Calculated properties

When a neutral Si vacancy in MnP-type NiSi in Pnma (32-atom cell, Si-rich) is calculated with PET-OMAD-S (machine-learned potential), the E_f is 2.15 eV.